According to RPBE, a single Mo adatom on the Co(0001) surface alloy with 25 at.% Pd in the outermost layer (remark: functionals disagree on its spin; the added element's arrangement is assumed) has a nearest-neighbour distance to Co at the saddle point for the most facile hop of 2.16 Å, a vertical distance above the clean surface's outermost atom at the saddle of the minimum-barrier hop of 1.61 Å, a Bader charge at the saddle point of the lowest-barrier hop of 0.46 e and a Hirshfeld spin moment (absolute value) of the diffusing adatom at the top of the lowest hopping barrier of 2.91 μB.
At the GGA-PBEsol level, a single Cu adatom on two layers of pseudomorphic Co on Cu(100) (remark: the added element's arrangement is assumed) shows a d(ad–Co), shortest, most stable site of 2.41 Å, a h_ad at the global-minimum site (zero at the clean surface's outermost atom) of 1.63 Å, a QTAIM (Bader) charge at the minimum-energy site of -0.08 e and an adatom spin moment magnitude (Hirshfeld) at the preferred adsorption site of 0.08 μB.